First-principles data

We ran optB88-vdW on Ge2Bi2Se2Te3 (Cm) (remark: doubtful: the gap is so narrow that the bands may be inverted) and found that its CBM effective mass is 0.16 m0. We ran PBE on LaLuSc2O6 (P-3m1) (+1% biaxial strain in the (0001) plane) and found that its CBM effective mass is 0.99 m0. We ran LDA on rhombohedral ScAl$_3$O$_6$ (#146) (-1% biaxial strain parallel to (0001)) and found that its CBM effective mass is 2.34 m0. We ran PBE+D3(BJ) on orthorhombic Mo$_2$Se$_3$Te (#25) (-1.5% biaxial strain parallel to (010)) (remark: doubtful) and found that its CBM effective mass is 0.71 m0. When HfZrSe4 (P21/m) is calculated with GLLB-SC, the CBM effective mass is 0.39 m0. When trigonal Mg$_2$CdZn$_3$O$_6$ (#156) is calculated with PBE+U, the CBM effective mass is 0.26 m0. When Sr3ZrTi2O9 (P-3m1) (+1.5% uniaxial strain along [0001]) is calculated with LDA, the CBM effective mass is 0.55 m0. We ran PBE on Sn3GeO8 (Pmmm) (+1.5% shear strain between [001] and [010]) and found that its CBM effective mass is 0.16 m0. We ran r²SCAN on orthorhombic Nb$_2$O$_5$ (#59) (+0.75% biaxial strain parallel to (010)) and found that its CBM effective mass is 0.71 m0. In the lab, Nb2O5 (α) shows an electron mass of 4 m_e (oxygen-deficient, n-type, Seebeck effect). When monoclinic SnPbGe$_2$Se$_4$ (#6) (+0.75% biaxial strain parallel to (001)) is calculated with rVV10, the CBM effective mass is 0.24 m0. We ran LDA on orthorhombic CdSe$_5$ (#31) and found that its CBM effective mass is 0.64 m0. When tetragonal Sr$_2$PbZrO$_6$ (#123) is calculated with PBEsol, the CBM effective mass is 0.23 m0. We ran PBEsol on HfGeO4 (R-3m) and found that its CBM effective mass is 0.73 m0. We ran optB88-vdW on rhombohedral In$_2$GaAlO$_6$ (#146) (under uniaxial strain of -1% in the [0001] direction) and found that its CBM effective mass is 0.24 m0. When tetragonal Sb$_2$S$_2$Te (#109) is calculated with vdW-DF2, the CBM effective mass is 0.55 m0. We ran rev-vdW-DF2 on rhombohedral BaCdF$_4$ (#166) and found that its CBM effective mass is 0.53 m0.